Calculated properties

crystal, symmetry, theory, G_H [GPa], aggregate Young's modulus Y (VRH) [GPa], isotropic Poisson ratio (VRH), longitudinal acoustic velocity (polycrystalline average) [km s⁻¹], "speed of sound (shear waves, polycrystal) [km s⁻¹]", Debye temperature derived from elastic moduli [K]
HgZnPt2Hf2, C2/m, SevenNet-l3i5 (machine-learned potential), 35.56, 98.64, 0.387, 3.544, 1.521, 194.4